| compound | case | functional | remark | result |
|---|---|---|---|---|
| surface step SiH2Cl2* → SiHCl2* + H* on the Ni termination of δ-Ni2Si(100) (cell axes b < a < c) covered beforehand with 2.9 CH2CHCH2 per nm² | 1.05 nm² of surface per periodic cell | rev-vdW-DF2 | this method missed its lab check on clean surfaces' barriers; the layer rearranges into a higher form than its reference, and a lower one may exist | activation barrier from the adsorbed reactant 0.02 eV; reverse activation barrier from the separately adsorbed products 0.11 eV; energy of the transition state relative to the gas-phase reactant -1.27 eV; energy of the transition state less that on the clean surface, both relative to the gas 0.52 eV |
| amorphous oxide with a metal composition of In:Ga:Zn = 2:1:2 | O atom (bonded to 1 In and 2 Ga; 3.01 Å from the defect) at interstitial H (charge -1; as a hydroxyl; nearest metals Zn at 2.3 Å, Zn at 2.4 Å, In at 2.4 Å, Zn at 2.5 Å and Ga at 3.3 Å) | DFT (r2SCAN) | such values missed their lab check; a learned potential made the glass; it may ionize in a larger cell; metals trap two of the electrons, and in HSE06 such forms are almost never as stable as charge +1 | quadrupole coupling C_Q of ¹⁷O 5.33 MHz; field-gradient asymmetry η 0.38 |